harmonic transition-state theory on optB88-vdW//rev-vdW-DF2 run on CH3C(O)2CHC(CH2)O* + O* -> CH3C(O)2CC(CH2)O* + OH* on Rh (211) (remark: the same calculation in rev-vdW-DF2 missed its lab check on barriers) finished: 200 °C forward rate constant per site at unit coverages, log10(k/s⁻¹) = -3.5, 300 °C forward rate constant per site at unit coverages, log10(k/s⁻¹) = -0.6, 400 °C forward rate constant per site at unit coverages, log10(k/s⁻¹) = 1.4, log10 of the reverse rate coefficient in s⁻¹ per surface site at 300 °C, for unit coverages of the reacting species = -2.0
harmonic transition-state theory on optB88-vdW//rev-vdW-DF2 run on Langmuir–Hinshelwood step cyclo[CCHCH(O)CHCH](a) + O(a) → cyclo[CCCH(O)CHCH](a) + OH(a) over Mo(321) (remark: the same calculation in rev-vdW-DF2 missed its lab check on barriers) finished: 200 °C forward rate constant per site at unit coverages, log10(k/s⁻¹) = -2.5, 300 °C forward rate constant per site at unit coverages, log10(k/s⁻¹) = 0.3, 400 °C forward rate constant per site at unit coverages, log10(k/s⁻¹) = 2.3, log10 of the reverse rate coefficient in s⁻¹ per surface site at 300 °C, for unit coverages of the reacting species = -0.3
harmonic transition-state theory on optB88-vdW//rev-vdW-DF2 run on elementary step CH3NCCH2* + * → CH3NCCH* + H* on Ru(10-11) (remark: the same calculation in rev-vdW-DF2 missed its lab check on barriers) finished: 200 °C forward rate constant, log10(k/s⁻¹) = 8.6, 300 °C forward rate constant, log10(k/s⁻¹) = 9.4, 400 °C forward rate constant, log10(k/s⁻¹) = 10.0, log10 of the reverse rate coefficient in s⁻¹ per surface site at 300 °C, for unit coverages of the reacting species = 6.5, log10 of the reactive sticking coefficient at 300 °C = 0.0
harmonic transition-state theory on RPBE//rev-vdW-DF2 run on elementary step CH2CH(CH2)OH* + * → CH2C(CH2)OH* + H* on Ir(111) finished: 200 °C forward rate constant, log10(k/s⁻¹) = 10.2, 300 °C forward rate constant, log10(k/s⁻¹) = 10.9, 400 °C forward rate constant, log10(k/s⁻¹) = 11.3, log10 of the reverse rate coefficient in s⁻¹ per surface site at 300 °C, for unit coverages of the reacting species = 6.6
harmonic transition-state theory on rev-vdW-DF2 run on SiF2(ads) → SiF(ads) + F(ads) on hexagonal MoSi2(10-11) (Si termination) (remark: this method missed its lab check on barriers) finished: 200 °C forward rate constant, log10(k/s⁻¹) = 9.0, 300 °C forward rate constant, log10(k/s⁻¹) = 9.5, 400 °C forward rate constant, log10(k/s⁻¹) = 9.9, log10 of the reverse rate coefficient in s⁻¹ per surface site at 300 °C, for unit coverages of the reacting species = 10.1, log10 of the reactive sticking coefficient at 300 °C = 0.0